Simulation summary

According to transition-state theory on HSE06-D3(BJ)//r²SCAN+rVV10 with a ωB97M-V cluster correction, the etch step (*Si)(*SiH)2SiH + HBr(g) → (*Si)(*SiH)2SiBr + H2(g) (HBr replacing H) on (110) surface of silicon with every outermost atom terminated by a single hydrogen atom (in-plane cell area of 1.25 nm²) (remark: r2SCAN+rVV10 missed its lab check on barriers) has a log10 of the elementary-step rate per free surface site in s⁻¹ from the gas at p = 1 Torr and T = 25 °C of -18.3, a log10 of the elementary-step rate per free surface site in s⁻¹ from the gas at p = 1 Torr and T = 250 °C of -9.0, a log10 of the elementary-step rate per free surface site in s⁻¹ from the gas at p = 1 Torr and T = 600 °C of -3.9 and a log₁₀ of the surface reaction rate constant k (s⁻¹) from the adsorbed state at 25 °C of -10.6. According to transition-state theory on HSE06-D3(BJ)//r²SCAN+rVV10, the reaction O-H* + SiH3(NSi2H6) → O-SiH2(NSi2H6)* + H2 (first ligand exchange) on amorphous SiO2 with 4.1 OH/nm² (surface supercell of 1.45 nm²) (remark: r2SCAN+rVV10 missed its lab check on barriers; one patch of a glass that a learned potential made) has a common logarithm of the barrier-crossing frequency per free site, in s⁻¹, from the gas at 1 Torr and 100 °C of -9.0, a common logarithm of the barrier-crossing frequency per free site, in s⁻¹, from the gas at 1 Torr and 200 °C of -7.2, a common logarithm of the barrier-crossing frequency per free site, in s⁻¹, from the gas at 1 Torr and 300 °C of -6.1, a common logarithm of the barrier-crossing frequency per free site, in s⁻¹, from the gas at 1 Torr and 400 °C of -5.3, a log10 k (s⁻¹) for barrier crossing from the adsorbed state, 100 °C of -8.1 and a log10 k (s⁻¹) for barrier crossing from the adsorbed state, 200 °C of -4.0.